Q: What does HSE12s give for Cr2Os [Fd-3m, #227]?
A: The N(E) within ~0.2 eV of EF is 0.613 states/eV per atom.

Q: What does LDA give for BiLaRb2S4 [P2/m, #10] (at 1 GPa)?
A: The calculated direct gap Eg,dir is 2.063 eV.

Q: What does PBEsol+DMFT give for Al4Fe3Mn2 [P-3m1, #164] (at 12 GPa)?
A: The largest screened d-shell local moment in the paramagnetic phase is 1.972 μB, the largest instantaneous d-shell magnetic moment is 2.569 μB and the quasiparticle mass enhancement is 3.455.

Q: What does PET-MAD-S 1.6+D3(BJ) (machine-learned potential) give for CdCu2GeTe4 [I-42m, #121] (+3% shear deformation between [110] and [001])?
A: The energy difference ΔE with respect to the unstrained lattice is 2.294 meV per atom and the shear stress τ is 0.875 GPa.

Task: estimate the PET-OMat-S (machine-learned potential) result for GaGe2Zr5 [I4/mcm, #140].
Answer: shear modulus (VRH average) 45.52 GPa, isotropic Young's modulus in the Voigt–Reuss–Hill (VRH) scheme 120.4 GPa, stiffness matrix element C11 229.0 GPa, stiffness matrix element C12 85.65 GPa, stiffness matrix element C13 49.99 GPa and stiffness matrix element C33 196.0 GPa

Task: estimate the PBEsol+DMFT result for B3Ru2 [P63/mmc, #194].
Answer: largest screened d-shell local moment in the paramagnetic phase 0.047 μB, largest instantaneous d-shell magnetic moment 1.512 μB and quasiparticle mass enhancement 1.118

Task: estimate the HSE06 result for Os2U [Fd-3m, #227].
Answer: N(E) within ~0.2 eV of EF 0.779 states/eV per atom, spin polarization P close to the Fermi level 51.08 % and highest spin moment of any atom 1.794 μB

Task: estimate the r2SCAN+rVV10 result for Rh [R-3m] (at 6 GPa).
Answer: N(E) within ~0.2 eV of EF 1.437 states/eV per atom and average Fermi velocity 4.220 10⁵ m/s

Q: What does r2SCAN give for SrPb2Te3 [P-3m1]?
A: The stiffness matrix element C13 is 30.13 GPa, the stiffness matrix element C33 is 60.13 GPa, the stiffness matrix element C44 is 35.85 GPa, the Poisson's ratio from the Hill-averaged bulk and shear moduli is 0.251, the longitudinal wave velocity of the polycrystalline aggregate is 3.233 km s⁻¹ and the aggregate shear-wave velocity VS is 1.863 km s⁻¹.

Task: estimate the HSE06 result for BeSeTeZn [I-4m2, #119].
Answer: heat of formation -0.67 eV/atom

Q: What does r2SCAN give for Ti4Mo3 [C2/m] (+3% biaxial strain in the (100) plane, other dimensions held) (remark: doubtful: the average over energy may be far from the value at the Fermi level itself, and can even change the other way)?
A: The N(E) within ~0.2 eV of EF is 1.289 states/eV per atom.

Q: What does PET-OMAD-S+D3(BJ) (machine-learned potential) give for methane [I-43m, #217]?
A: The volume per atom is 8.9 Å³ per atom.